First-principles data

At the r2SCAN+rVV10 level, the reaction RuCpEt(CO)2 → Ru(C5H5)Et(CO)* + CO* (RuCpEt(CO)2 = dicarbonyl(cyclopentadienyl)(ethyl)ruthenium) at a full inhibitor layer of (dimethylamino)trimethylsilane (bound by SiMe3(NMe2) → SiC5H14N* + ½ H2; 1.9 per nm²), less one molecule per cell, on bare Ru(0001) (1.57 nm² cell) shows a reacting Ru-C distance at the transition state (shorter of two) of 2.04 Å, a reacting Ru-C distance at the transition state (longer of two) of 2.42 Å and a reacting Ru-Ru distance at the transition state of 2.66 Å.
At the r2SCAN+rVV10 level, the reaction Ru(tmm)(CO)3 → Ru(tmm)(CO)2* + CO* (Ru(tmm)(CO)3 = tricarbonyl(trimethylenemethane)ruthenium) at a full inhibitor layer of acetic acid (bound by AcOH → C2H3O2* + ½ H2; 7.4 per nm²), less one molecule per cell, on clean W(110) surface (lateral cell area: 1.48 nm²) (remark: an unconfirmed saddle; the inhibitors move aside, over an unknown barrier) shows a reacting Ru-C distance at the transition state of 4.14 Å and a reacting C-W distance at the transition state of 2.75 Å.
At the r2SCAN+rVV10 level, the reaction Ru(tmm)(CO)3 → Ru(tmm)(CO)2* + CO* (Ru(tmm)(CO)3 = tricarbonyl(trimethylenemethane)ruthenium) at a full inhibitor layer of methanethiol (bound by MeSH → CH3S* + ½ H2; 6.2 per nm²), less one molecule per cell, on clean TiN(100) (lateral cell area: 1.78 nm²) (remark: an unconfirmed saddle; other bonds change too) shows a reacting Ru-C distance at the transition state of 2.25 Å and a reacting C-Ti distance at the transition state of 2.46 Å.
At the r2SCAN+rVV10 level, the reaction Ru(tmm)(CO)3 → Ru(tmm)(CO)2* + CO* (Ru(tmm)(CO)3 = tricarbonyl(trimethylenemethane)ruthenium) at a full inhibitor layer of acetylacetone (enol) (bound by Hacac → C5H7O2* + ½ H2; 2.7 per nm²), less one molecule per cell, on clean Cu(111) surface (lateral cell area: 1.48 nm²) (remark: an unconfirmed saddle; the inhibitors move aside, over an unknown barrier) shows a reacting Ru-C distance at the transition state of 2.65 Å, a reacting Ru-Cu distance at the transition state of 2.69 Å and a reacting C-Cu distance at the transition state of 1.87 Å.